compound  method  result
film of Pnma MoO$_{3}$(100) on Fm-3m KH(110)  r²SCAN+rVV10 with HSE06 band edges  valence band step from KH to MoO$_{3}$ -2.68 eV; conduction band step from KH to MoO$_{3}$ -3.98 eV
I41/a HfGeO4(001) on P2/c ZnWO4(010)  r²SCAN+rVV10  W$_{sep}$ 0.917 J m⁻²; shortest film–substrate distance 2.24 Å; interface dipole barrier 0.829 eV